According to DD-PBE0, interstitial O in amorphous In-Ga-Zn oxide (In:Ga:Zn = 3:1:1) (at a site where it rests at charge 0 as a peroxide ion, with O bonded to Zn at 1.97 Å, Ga at 2.04 Å, and O bonded to In at 2.09 Å, In at 2.19 Å, Fermi level at the conduction band minimum, against ½O2) (remark: a learned potential made the glass; not checked against measurements, and a related check on crystals missed; a single hole may be bound too weakly; one site in one model; includes a lasting rearrangement of the glass) has a formation energy in charge state -1 of 0.56 eV.
According to RPBE//rev-vdW-DF2, atomic H adsorbed on Ni-terminated δ-Ni2Si(100) (axes b < a < c) precovered with 2.9 CH2CHCH2 per nm² (1.05 nm² cell) (remark: the same calculation in rev-vdW-DF2 missed its lab check on clean surfaces) has an E_form (ref. H₂(g)) of -0.12 eV and a change in E_ads with respect to the pristine surface (positive = less strongly bound) of 0.06 eV.
According to HISS, F at an interstitial site in a-InGaZnO₄ (site where it relaxes to a fluoride ion in the -1 charge state, F coordinated to Ga (1.94 Å) and Zn (2.00 Å), Fermi level at the CBM, relative to ½F₂) (remark: a learned potential made the glass; not checked against measurements; one site in one model; includes a lasting rearrangement of the glass) has a formation energy in charge state -1 of -3.84 eV.
According to RPBE//rev-vdW-DF2, adsorbed CHCHCHCCH on Co/Si-terminated CoSi₂(110) (remark: the same calculation in rev-vdW-DF2 missed its lab check) has a reaction energy of formation from gaseous CH₄ and gaseous H₂ of 6.77 eV.
At the RPBE//rev-vdW-DF2 level, adsorbed CC(O)CHC(O)O on Rh(100) (remark: the same calculation in rev-vdW-DF2 missed its lab check) shows a reaction energy to form it from the gases CH₄, H₂O and H₂ of 7.27 eV.
According to r²SCAN, a silicon vacancy close to the interface between an Al₂O₃ overlayer and 4H-SiC(0001) (4.0 Å into the 4H-SiC from interface 2, the C face, (000-1), of 4H-SiC against Al2O3, at a site bonded to 4 C, Fermi level at the VBM of 4H-SiC, against Si) (remark: one site in one model; the defect moves or rebonds away from this site; not checked against measurements) has a defect formation energy in charge state +2 of 4.68 eV and a defect formation energy in charge state +1 of 5.42 eV.
According to RPBE//rev-vdW-DF2, atomic H on Si-terminated PtSi(011) (b < a < c setting) with 5.7 F per nm² preadsorbed (periodic surface cell of 1.58 square nanometres) (remark: the same calculation in rev-vdW-DF2 missed its lab check on clean surfaces; the surface itself rearranges; the layer rearranges into a lower form than its reference; an adsorbed state may be short-lived) has an E_form (ref. H₂(g)) of 0.20 eV and a change in E_ads with respect to the pristine surface (positive = less strongly bound) of 0.80 eV.
According to rev-vdW-DF2, SiHI₂/RhSi(011) (MnP-type, b < a < c setting, Si-terminated) with 8.2 I/nm² preadsorbed (periodic surface cell of 1.58 square nanometres) (remark: this method missed its lab check on clean surfaces; the layer rearranges into a higher form than its reference, and a lower one may exist) has a reaction energy to form it from the gases HI, SiH₄ and H₂ of -0.63 eV.
At the HSE06+D3(BJ) level, a molybdenum vacancy near the interface of amorphous HfO₂ on monolayer MoS₂ (3.1 Å into the monolayer MoS2 from interface 2, at a site bonded to 6 S, Fermi level at the VBM of monolayer MoS2, against bcc Mo) (remark: one site in one model; the carrier is trapped on other atoms nearby; not converged with the cell's size; a hybrid's energy for a metal is a doubtful reference; not checked against measurements) shows a defect formation energy in charge state +1 of 6.72 eV, a defect formation energy in charge state -2 of 10.34 eV and a defect formation energy in charge state -3 of 12.49 eV.
At the r2SCAN+rVV10//rev-vdW-DF2 level, Ru(Me-amd)(CO)2 adsorbed on Ru(10-15) precovered with 23.6 B per nm² (1.69 nm² cell, Me-amd: N,N'-dimethylacetamidinate) (remark: the same calculation in rev-vdW-DF2 missed its lab check on clean surfaces; the search may have missed a lower arrangement of the layer) shows a formation energy with Ru(s), CH₄(g), NH₃(g), H₂O(g) and H₂(g) as reference species of 5.12 eV.
At the HISS level, near-interface C interstitial in nitrided SiO₂/4H-SiC on the polar faces (0.6 Å into the amorphous SiO2 from interface 2, the C face, (000-1), of 4H-SiC against nitrided SiO2, bonded to 1 C + 3 Si at charge +2, bonded to 1 C + 2 Si at charge -4, Fermi level at the VBM of 4H-SiC, against graphite) (remark: one site in one model; includes a wider rearrangement of the stack; its rebonding leaves an atom further out short of a bond; the defect moves or rebonds away from this site; not checked against measurements) shows a defect formation energy in charge state -2 of 9.96 eV.
According to optB88-vdW//rev-vdW-DF2, TaH(NH3)Cp2 adsorbed on N-terminated ε-TaN(10-11) (remark: the same calculation in rev-vdW-DF2 missed its lab check; an adsorbate's ring lies on the surface, and has nearly left its metal) has a ΔE_form (ref. Ta(s), CH₄(g), NH₃(g), H₂(g)) of 7.14 eV.
At the RPBE//rev-vdW-DF2 level, incoming N atom adsorbed on Mo(110) with 8.9 Cl per nm² already on the surface (periodic surface cell of 1.12 square nanometres) (remark: the same calculation in rev-vdW-DF2 missed its lab check on clean surfaces; the layer rearranges into a higher form than its reference, and a lower one may exist) shows a reaction energy of formation from gaseous NH₃ and gaseous H₂ of 0.45 eV and a change in E_ads with respect to the pristine surface (positive = less strongly bound) of 1.03 eV.
According to HSE06, interstitial O near the SiO₂/Si(110) interface (9.3 Å into the Si from interface 1, bonded to 2 Si at charge 0, Fermi level at the VBM of Si, against O2 molecules) (remark: one site in one model; not checked against measurements) has a defect formation energy in charge state 0 of -2.58 eV.
According to RPBE//rev-vdW-DF2, CH₃O adsorbed on the Ir(211) surface precovered with 1.8 × 10^14 CH₂CHCH₂/cm² (periodic surface cell of 1.09 square nanometres) (remark: the same calculation in rev-vdW-DF2 missed its lab check on clean surfaces) has a reaction energy to form it from the gases CH₄, H₂O and H₂ of 1.19 eV and a change in E_ads with respect to the pristine surface (positive = less strongly bound) of 0.21 eV.
At the HSE06 (relaxed in HSE06) level, an interstitial H atom in amorphous InGaSnZnO of composition In:Ga:Sn:Zn = 2:1:1:2 (site-averaged, EF at the CBM, relative to ½H₂) (remark: a learned potential made the glass; not checked against measurements; some of its traps are shallow in r2SCAN, and may ionise in a larger cell) shows a formation energy in charge state -1 of 0.76 eV.